crystal, case, functional, remark, isotropic ²⁷Al hyperfine coupling a [MHz], axial ²⁷Al hyperfine coupling b (A∥ = a + 2b) [MHz]
w-aluminum nitride, "Zr on the Al site (Zr(Al)), charge -1, spin 1, about C3v symmetry, nucleus: Al with 4 N at 1.85 to 1.92 Å, 3.35 Å from the atom with the most spin, mean of 3 alike", HSE06 hybrid DFT, the isotropic part lacks core polarization, 3.86, 0.26
corundum (alumina), "Pt in an interstitial position (Pt(i)), charge -1, spin 1/2, about C1 symmetry, nucleus: Al with 5 O at 1.84 to 1.94 Å, 2.29 Å from the atom with the most spin", DD-PBE0 on HSE06 geometries, this charge is never the stable one; the isotropic part lacks core polarization, 182, 10.1